First-principles data

Crystal & System & Method & Remark & Lowest formation energy of an interfacial Al vacancy (against bulk Al) [eV] & Lowest formation energy of an interfacial Al interstitial (against bulk Al) [eV] \\
\hline
coincidence interface of Al(111) with Ti-terminated TiN(111) & 13:12 coincidence cell, rotation angle 16.1°, TiN strained by -1.7% and -1.7% & r²SCAN & an idealized interface & 0.66 & 1.68 \\